First-principles data

rock-salt-structured MgO with Mg-site Cd substitution (8 in 16 f.u.) (one quasi-random cell, stress-free, space group P1, pseudocubic axes a ≤ b ≤ c) was studied in PBEsol on r2SCAN+rVV10 geometries (remark: not checked against measurements), where its mean Born effective charge of O along a equals -2.23 e, its mean Born effective charge of O along b equals -2.23 e and its mean Born effective charge of O along c equals -2.23 e. Within LAK on r2SCAN geometries, an O atom (bonded to 3 Ga at 1.83 to 1.88 Å) in indium gallium oxide (amorphous, 1 In per 5 Ga) (defect-free, quenched sample 3) (remark: such values missed their lab check; a learned potential made the glass) is found to have a quadrupole coupling C_Q of ¹⁷O of 5.50 MHz. CH$_{3}$CH$_{2}$O(ads) on PhEt/Mo(110) (PhEt coverage 1.7 nm⁻²) (1.75 nm² cell, PhEt: ethylbenzene) was studied in rev-vdW-DF2 (remark: this method missed its lab check on clean surfaces; the search may have missed a lower arrangement of the layer; the clean surface's cell may differ in width), where its change in adsorption energy from the clean surface (positive if weaker) equals 0.19 eV. Within ωB97X-D3(BJ), the entrance complex for the Ga(C$_{2}$H$_{4}$)(C$_{2}$H$_{5}$)$_{2}$ + OH abstraction channel of the gas-phase O + Ga(C$_{2}$H$_{5}$)$_{3}$ reaction (triplet) is found to have an entropy at 298 K and 1 bar relative to the separated reactants of -103.6 J/(mol K), a Ga-O distance (additional bond between the two reactants) of 1.83 Å, a Ga-O Mayer bond order (additional bond between the two reactants) of 1.01, a total Hirshfeld charge on the first reactant's atoms of 0.31 e and a net spin population on the first reactant's atoms of 1.04.